DFT results

* ε-elemental manganese(0001) slab, 16.1 Å film: GGA-PBE (remark: doubtful) average nearest-neighbour interatomic distance 2.391 Å, distance between the top and bottom atomic planes of the slab 13.90 Å, shortest interatomic distance 2.362 Å
* CsMn$_{2}$P$_{2}$(101) slab [#139], 3.7 Å film: GGA-PBE average nearest-neighbour interatomic distance 2.488 Å, distance between the top and bottom atomic planes of the slab 2.398 Å, shortest interatomic distance 2.228 Å
* beta-gold monoselenide(010) slab [#12], 5.6 Å film: GGA-PBEsol average nearest-neighbour interatomic distance 2.461 Å, distance between the top and bottom atomic planes of the slab 4.194 Å, shortest interatomic distance 2.404 Å
* BeZnSnGeP₄ (1 0 0) [I4̄, no. 82], 10.8 Å thin film: GGA-PBEsol average nearest-neighbour interatomic distance 2.251 Å, distance between the top and bottom atomic planes of the slab 10.11 Å, shortest interatomic distance 2.107 Å
* RuFe(110) slab [#221], 4.2 Å film: GGA-PBE average nearest-neighbour interatomic distance 2.526 Å, distance between the top and bottom atomic planes of the slab 2.454 Å, shortest interatomic distance 2.526 Å
* distrontium copper trioxide(001) slab [#71], 12.5 Å film: GGA-PBEsol average nearest-neighbour interatomic distance 2.121 Å, distance between the top and bottom atomic planes of the slab 10.10 Å, shortest interatomic distance 1.920 Å
* Cs$_{2}$ZrPAs(010) slab [#71], 5.3 Å film: GGA-PBE average nearest-neighbour interatomic distance 2.927 Å, distance between the top and bottom atomic planes of the slab 4.540 Å, shortest interatomic distance 2.467 Å
* petříčekite (copper diselenide), (010)-oriented surface, 18.7 Å film: GGA-PBE average nearest-neighbour interatomic distance 2.434 Å, distance between the top and bottom atomic planes of the slab 17.16 Å, shortest interatomic distance 2.365 Å
* ordered Hf$_{0.5}$Zr$_{0.5}$O$_{2}$(010) slab [#7], 5.2 Å film: r2SCAN meta-GGA average nearest-neighbour interatomic distance 1.995 Å, distance between the top and bottom atomic planes of the slab 4.500 Å, shortest interatomic distance 1.993 Å
* MoN [I4/mmm], (101) surface, 8.3 Å film: GGA-PBE average nearest-neighbour interatomic distance 1.961 Å, distance between the top and bottom atomic planes of the slab 7.287 Å, shortest interatomic distance 1.816 Å
* In$_{2}$Sb$_{4}$Se$_{6}$Te$_{3}$, ultrathin sheet: r2SCAN meta-GGA average nearest-neighbour interatomic distance 2.811 Å, thickness t measured between outermost atomic centres 7.174 Å, cell length a 4.108 Å, unit-cell edge length b 21.29 Å, average nearest-neighbor distance around In (CN = 6) 2.913 Å
* simple cubic germanium(111) slab, 9.2 Å film: GGA-PBEsol average nearest-neighbour interatomic distance 2.603 Å, distance between the top and bottom atomic planes of the slab 7.481 Å, shortest interatomic distance 2.577 Å
* NaCl-type magnesium selenide(001) slab, 13.6 Å film: r2SCAN meta-GGA average nearest-neighbour interatomic distance 2.684 Å, distance between the top and bottom atomic planes of the slab 11.11 Å, shortest interatomic distance 2.612 Å
* hexagonal close-packed elemental rhodium(10$\bar{1}$1) slab, 6.2 Å film: GGA-PBEsol average nearest-neighbour interatomic distance 2.620 Å, distance between the top and bottom atomic planes of the slab 4.303 Å, shortest interatomic distance 2.613 Å
* lutetium monosulfide, slab model of the (001) surface, about 11 Å thick, with Sc for the outermost Lu: GGA-PBEsol average nearest-neighbour interatomic distance 2.574 Å, thickness t measured between outermost atomic centres 8.198 Å, substituent–host nearest-neighbor distance in the film 2.481 Å
* ordered Mg$_{0.5}$Zn$_{0.5}$O(11$\bar{2}$0) slab [#156], 4.9 Å film: GGA-PBE average nearest-neighbour interatomic distance 1.922 Å, distance between the top and bottom atomic planes of the slab 3.307 Å, shortest interatomic distance 1.880 Å